r2SCAN+rVV10 run on KBePuSe₃ (P2₁/m) finished: volume per atom = 27.8 Å³/atom
r2SCAN+U run on KUCl5 (C2/c) finished: volume per atom = 35.1 Å³/atom
r2SCAN+U run on CuSn(BO3)2 (P-1) finished: volume per atom = 9.7 Å³/atom
r2SCAN run on NbCoNiPt (Pmmm) finished: volume per atom = 13.3 Å³/atom
r2SCAN run on Hf₄Rh₁₂P (Im-3m) finished: volume per atom = 15.1 Å³/atom
r2SCAN run on Hf2O (Pnnm) finished: volume per atom = 15.2 Å³/atom
r2SCAN run on La₆FePd₂ (P2₁/c) finished: volume per atom = 30.5 Å³/atom
r2SCAN run on Sr₂GaSbS₅ (Cmc2₁) finished: volume per atom = 24.2 Å³/atom
r2SCAN run on Ag₅BS₄ (Pmmn) finished: volume per atom = 18.5 Å³/atom
r2SCAN+rVV10 run on Cs₂SiBrCl₅ (I4mm) finished: volume per atom = 29.3 Å³/atom
r2SCAN run on LaAu₂Al₄ (Pnma) finished: volume per atom = 19.1 Å³/atom
r2SCAN run on Y₂Ag₂NpS₆ (C2/m) finished: volume per atom = 24.3 Å³/atom